Calculated properties

formula  space group  functional  calculated band gap [eV]
TiGe₇O₁₆  Cmmm  HSE06  3.85
γ-Ca₂SiO₄  Pnma  HSE06  5.93
mercury molybdenum selenide HgMo₃Se₆  P3̄m1  HSE06 with spin-orbit coupling  0.71
Ir-Fe-Sn compound Ir₂FeSn  I4/mmm  r2SCAN  0.00